Simulation summary

| formula | symmetry | system | method | result |
|---|---|---|---|---|
| In2HfSiO7 | Cm | -0.8% uniaxial strain along [001] | HSE06 | volume 13.5 Å³/atom |
| ilmenite MgSnO₃ | - | - | rigid-ion Morse (force field) | volume 11.5 Å³/atom |
| CS₂ | Pbcn, No. 60 | - | rev-vdW-DF2 | volume 26.0 Å³/atom |
| Ga₄NPAs₂ | P3m1, No. 156 | - | PBEsol | volume 19.1 Å³/atom |
| VCr | Imma, No. 74 | - | r2SCAN | lattice constant a 2.895 Å; lattice constant b 4.019 Å; lattice constant c 8.375 Å; density 7.015 g/cm³; mean distance to the nearest neighbour 2.472 Å |
| MgTaCo4Ga2 | P4/mmm | +2.25% uniaxial strain along [110] | revTPSS | theoretical band gap 0.00 eV |
| Ce₂CuO₄ | I4/mmm, No. 139 | - | PBEsol | elastic constant C13 79.50 GPa; elastic constant C33 258.4 GPa; elastic constant C44 40.55 GPa; largest spin moment on one atom 0.568 μB; Poisson's ratio (Hill average) 0.317; longitudinal speed of sound in a polycrystal 5.745 km/s |
| C₂H₄Se₂ | Pna2₁, No. 33 | - | rVV10 | mean electron effective mass 2.02 m_e |
| C₄O₂Se₄ | P2₁/c, No. 14 | - | EV93 | hole mass (harmonic mean over directions) 4.218 m_e |
| WMo₂NbSe₈ | P3m1, No. 156 | - | r²SCAN+D3(BJ) | elastic constant C33 53.87 GPa; elastic constant C44 14.82 GPa; Poisson's ratio (Hill average) 0.231 |
| Ta2Ni5Pd5 | Pmmm | -3% uniaxial strain along [010], other dimensions held | r2SCAN | mean distance to the nearest neighbour 2.608 Å; shortest distance from Ta to its first shell of neighbours 2.558 Å; longest distance from Ta to its first shell of neighbours 2.674 Å |
| LaYScGaC | Pmmm | +0.8% biaxial strain in the (001) plane | r2SCAN | volume 23.1 Å³/atom |